{"compound": "F-terminated amorphous HfO2 (6.7 F nm⁻²)", "system": "reaction Hf(NMe2)4 → Hf(NMe2)3* + NMe2* (Hf(NMe2)4 = tetrakis(dimethylamido)hafnium), 1.19 nm² periodic slab, gas held at 10 Pa", "method": "transition-state theory on optB88-vdW//r2SCAN+rVV10", "remark": "r2SCAN+rVV10 missed its lab check on sticking probabilities; a lower path may exist; one patch of a glass that a learned potential made; the saddle may be that of another motion; the slab has a lower form", "Arrhenius activation energy at 250 °C, relative to the adsorbed state [eV]": 1.20, "log10 k_fwd (k_fwd in s⁻¹, adsorbed reactant) at 250 °C": 3.8, "log10 of the backward rate constant (s⁻¹) at 250 °C": 0.8, "log10 of the forward turnover frequency in s⁻¹ at 250 °C, neglecting the reverse reaction": 3.6}
{"compound": "amorphous SiO2 with 4.1 OH per 100 Å² of surface", "system": "reaction O-H* + RuCpEt(CO)2 → O-Ru(C5H5)(CO)2* + C2H6 (RuCpEt(CO)2 = dicarbonyl(cyclopentadienyl)(ethyl)ruthenium) at a full inhibitor layer of bis(dimethylamino)dimethylsilane (bound by SiMe2(NMe2)2 + H* → SiC4H12N* + C2H7N; 2.1 per nm²), less one molecule per cell,, 1.45 nm² periodic slab, gas held at 10 Pa", "method": "transition-state theory on ωB97M-V//r2SCAN+rVV10", "remark": "not checked against measurements; one patch of a glass that a learned potential made; the reference layer relaxed to a lower form; the slab has a lower form; with estimated vibrations", "Arrhenius activation energy at 250 °C, relative to the adsorbed state [eV]": 1.73, "log10 k_fwd (k_fwd in s⁻¹, adsorbed reactant) at 250 °C": -3.8, "log10 of the backward rate constant (s⁻¹) at 250 °C": -5.7, "activation energy from the local Arrhenius slope for gaseous product desorption at 250 °C [eV]": 0.14, "log10 of the rate coefficient for desorption of the gaseous product in s⁻¹ at 250 °C": 12.6, "decadic logarithm of the reaction probability per incident molecule at 250 °C": -14.8}
{"compound": "bare W(110)", "system": "reaction HfCp2Me2 → Hf(C5H5)2Me* + Me* (HfCp2Me2 = bis(cyclopentadienyl)dimethylhafnium) at a full inhibitor layer of butanethiol (bound by BuSH → C4H9S* + ½ H2; 6.1 per nm²), less one molecule per cell,, 1.48 nm² cell, gas at 10 Pa", "method": "transition-state theory on r2SCAN+rVV10", "remark": "not checked against measurements; from a constrained structure, not a true saddle; the reference layer relaxed to a lower form; with estimated vibrations", "Arrhenius activation energy at 250 °C, relative to the adsorbed state [eV]": 4.29, "log10 of the forward prefactor in s⁻¹ at 250 °C, with the adsorbed state as the initial state": 10.0, "log10 k_fwd (k_fwd in s⁻¹, adsorbed reactant) at 250 °C": -31.3, "decadic logarithm of the reaction probability per incident molecule at 250 °C": -44.6}
{"compound": "amorphous Al2O3 with 7.2 OH per nm²", "system": "reaction C4H7O2* + H2 → nPrCOOH + H* at a full inhibitor layer of butanoic acid (bound by nPrCOOH + OH* → C4H7O2* + H2O; 4.5 per nm²), 1.11 nm² cell, gas at 10 Pa", "method": "transition-state theory on HSE06-D3(BJ)//r2SCAN+rVV10", "remark": "r2SCAN+rVV10 missed its lab check on layers' densities and losses; a higher saddle may lie on the way; one patch of a glass that a learned potential made; the reference surface relaxed to a lower form; the slab has a lower form", "Arrhenius activation energy at 250 °C, relative to the adsorbed state [eV]": 1.82, "log10 k_fwd (k_fwd in s⁻¹, adsorbed reactant) at 250 °C": -6.1, "log10 of the backward rate constant (s⁻¹) at 250 °C": 7.7, "decadic logarithm of the reaction probability per incident molecule at 250 °C": -19.9}
{"compound": "bare Ru(10-10)", "system": "reaction MoOCl4 → MoOCl3* + Cl*, 0.92 nm² cell, gas at 10 Pa", "method": "transition-state theory on r2SCAN+rVV10", "remark": "this method missed its lab check on sticking probabilities; a bond of the adsorbed molecule is much longer than in the gas; other bonds change too; r2SCAN+rVV10's magnetism here may be an artefact", "Arrhenius activation energy at 250 °C, relative to the adsorbed state [eV]": 0.18, "log10 of the forward prefactor in s⁻¹ at 250 °C, with the adsorbed state as the initial state": 12.7, "log10 k_fwd (k_fwd in s⁻¹, adsorbed reactant) at 250 °C": 11.0}
{"compound": "clean (100) surface of TiN", "system": "reaction [C6H6N]* + Ru(cymene)(chd) → [C6H6N]Ru(cymene)* + chd (Ru(cymene)(chd) = (1,3-cyclohexadiene)(p-cymene)ruthenium) at a full inhibitor layer of aniline (bound by aniline → C6H6N* + ½ H2; 4.5 per nm²), less one molecule per cell,, 1.78 nm² periodic slab, gas held at 10 Pa", "method": "transition-state theory on rev-vdW-DF2//r2SCAN+rVV10", "remark": "not checked against measurements; a spectator ligand has slipped on or left its metal; an unconfirmed saddle; its electronic state is in doubt; with estimated vibrations", "Arrhenius activation energy at 250 °C, relative to the adsorbed state [eV]": 2.74, "log10 k_fwd (k_fwd in s⁻¹, adsorbed reactant) at 250 °C": -13.8}
{"compound": "clean (111) facet of Cu", "system": "reaction Hf(OiPr)4 → C12H27HfO4* + H* (by C-H scission; Hf(OiPr)4 = tetraisopropoxohafnium) at a full inhibitor layer of acetic acid (bound by AcOH → C2H3O2* + ½ H2; 6.7 per nm²), less one molecule per cell,, 1.48 nm² periodic slab, gas held at 10 Pa", "method": "transition-state theory on rev-vdW-DF2//r2SCAN+rVV10", "remark": "not checked against measurements; the inhibitors move aside, over an unknown barrier; with estimated vibrations", "Arrhenius activation energy at 250 °C, relative to the adsorbed state [eV]": 0.80, "log10 k_fwd (k_fwd in s⁻¹, adsorbed reactant) at 250 °C": 4.8, "log10 of the backward rate constant (s⁻¹) at 250 °C": 6.8, "decadic logarithm of the reaction probability per incident molecule at 250 °C": -9.2}
{"compound": "amorphous MoO3 with 4.1 OH per nm² (a model of molybdenum's native oxide)", "system": "reaction C4H10O3P* + H2O → BuPO3H2 + OH* at a full inhibitor layer of butylphosphonic acid (bound by BuPO3H2 + OH* → PC4H10O3* + H2O; 3.4 per nm²), 1.46 nm² cell, gas at 10 Pa", "method": "transition-state theory on rev-vdW-DF2//r2SCAN+rVV10", "remark": "r2SCAN+rVV10 missed its lab check on layers' densities and losses; from a constrained structure, not a true saddle; one patch of a glass that a learned potential made; with estimated vibrations", "Arrhenius activation energy at 250 °C, relative to the adsorbed state [eV]": 1.31, "log10 k_fwd (k_fwd in s⁻¹, adsorbed reactant) at 250 °C": 1.6, "decadic logarithm of the reaction probability per incident molecule at 250 °C": -10.9}
{"compound": "amorphous Si3N4 surface with 4.3 NH2 nm⁻² and 4.3 NH nm⁻²", "system": "reaction N-H* + Ir(acac)3 → N-Ir(acac)2* + Hacac (Ir(acac)3 = tris(acetylacetonato)iridium), 2.33 nm² periodic slab, gas held at 10 Pa", "method": "transition-state theory on HSE06-D3(BJ)//r2SCAN+rVV10", "remark": "r2SCAN+rVV10 missed its lab check on sticking probabilities; its edge-sharing tetrahedra may be unusually reactive; one patch of a glass that a learned potential made; the slab has a lower form", "Arrhenius activation energy at 250 °C, relative to the adsorbed state [eV]": 1.82, "log10 k_fwd (k_fwd in s⁻¹, adsorbed reactant) at 250 °C": -5.4, "log10 of the backward rate constant (s⁻¹) at 250 °C": 4.2, "decadic logarithm of the reaction probability per incident molecule at 250 °C": -13.8}
{"compound": "Mo(110) with a (2×1) overlayer of 0.5 ML O in threefold hollow sites", "system": "reaction Ru(EtCp)2 → C14H17Ru* + H* (by C-H scission, on the surface's metal atoms; Ru(EtCp)2 = bis(ethylcyclopentadienyl)ruthenium) at a full inhibitor layer of (dimethylamino)trimethylsilane (bound by SiMe3(NMe2) → SiC3H9* + C2H6N*; 1.1 per nm²), less one molecule per cell,, 1.82 nm² periodic slab, gas held at 10 Pa", "method": "transition-state theory on optB88-vdW//r2SCAN+rVV10", "remark": "not checked against measurements; with estimated vibrations", "Arrhenius activation energy at 250 °C, relative to the adsorbed state [eV]": 0.82, "log10 k_fwd (k_fwd in s⁻¹, adsorbed reactant) at 250 °C": 5.5, "log10 of the backward rate constant (s⁻¹) at 250 °C": 6.2, "decadic logarithm of the reaction probability per incident molecule at 250 °C": -1.4}